Within DFT-PBE, hexagonal LaNi2Pt3 (#191) is found to have a formation energy per atom of -0.7 eV atom⁻¹.
trigonal Tl3GaCl5 (#150) was studied in DFT-PBE, where its formation energy per atom equals -1.0 eV atom⁻¹.
Within DFT-r2SCAN, tetragonal Cu2MnVS4 (#111) is found to have a formation energy per atom of -0.8 eV atom⁻¹.
cubic Mn8Co3Ni2Pd3 (#221) was studied in DFT-r2SCAN, where its formation energy per atom equals -0.3 eV atom⁻¹.
Within DFT-PBEsol, orthorhombic LiZnF3 (#62) is found to have a formation energy per atom of -2.5 eV atom⁻¹.
orthorhombic barium nickel fluoride (#36) was studied in r2SCAN+rVV10, where its formation energy per atom equals -3.3 eV atom⁻¹.
monoclinic Pd5Bi2 (#12) was studied in DFT-r2SCAN, where its formation energy per atom equals -0.3 eV atom⁻¹.
Mn3NiN (P21/m) was studied in r2SCAN+rVV10, where its formation energy per atom equals -0.3 eV atom⁻¹.
orthorhombic NaAlVO4 (#36) was studied in DFT-PBEsol, where its formation energy per atom equals -2.5 eV atom⁻¹.
MoIBr2 (Cmcm) was studied in DFT-HSE06, where its formation energy per atom equals -0.7 eV atom⁻¹.
Within DFT-PBE, hexagonal ScMn6Ga2Ge4 (#191) is found to have a formation energy per atom of -0.3 eV atom⁻¹.
Within DFT-PBE, chalcopyrite lithium thioindate (#122) is found to have a formation energy per atom of -1.0 eV atom⁻¹.
orthorhombic K2CoTe2 (#72) was studied in r2SCAN+rVV10, where its formation energy per atom equals -0.8 eV atom⁻¹.
MnAuSb (I-4m2) was studied in DFT-r2SCAN, where its formation energy per atom equals 0.0 eV atom⁻¹.
Within DFT-r2SCAN, TlYS2 (R-3m) is found to have a formation energy per atom of -1.7 eV atom⁻¹.
Within DFT-PBE, cubic CeNiSn (#216) is found to have a formation energy per atom of -0.6 eV atom⁻¹.